First-principles data

| Crystal | Space group | Theory | Electronic density of states near the Fermi level (within about 0.2 eV) [states/eV per atom] |
|---|---|---|---|
| CSi7 | R3m, rhombohedral | r²SCAN | 0.038 |